Computed values

Crystal  System  Method  Remark  in-plane IR intensity per cell (x + y) [km/mol]
amorphous SiO2 with a surface OH density of 4.1 nm⁻²  band of the symmetric C-H stretch of CH3 bonded to N (4 modes per cell) at the reacting site before the step O-H* + O-Hf(C5H5)(NMe2)2* → (O)2Hf(C5H5)(NMe2)* + HNMe2 (earlier: HfCp(NMe2)3 binds at O-H and loses NMe2 as HNMe2), cell area 1.5 nm²  DFT-PBEsol  not checked against measurements; one small patch, and a learned potential made the glass; rough, from few k-points  270
(2×1) phase of H-covered Si(001)  band of the wag of SiH2 bonded to two Si (one mode per cell) at the reacting site before the step H* + H* → H2(g) (with both atoms from the first of two neighbouring top atoms that aren't dimerised (SiH-H and GeH-H); each site atom also has an outer H), cell area 2.4 nm²  DFT-PBEsol  not checked against measurements; rough, from few k-points  930